DFT results

1. palladium telluride (PdTe2), free-standing 2D crystal, +2% biaxial strain in its plane: GGA-PBEsol (remark: doubtful) conduction-band effective mass 0.53 mₑ